Crystal, Case, Theory, Remark, Core-level Cu 2p3/2 binding-energy shift (relative to the substrate's own line) [eV]
bare Cu2O (111) substrate, "surface Cu atom (bonded to O, and to N of the adsorbate; 0.5 Å below the adsorbate-free surface's top heavy atom) beside intact adsorbed pyridine, 0.81 nm⁻² coverage", HSE06 ΔSCF on r2SCAN+rVV10 geometries, "its lab check passed, but had no case like this; another termination may be more stable; the surface is metastable, as it has a lower form; includes a rearrangement of the slab; less sure for a transition metal in a compound", 0.52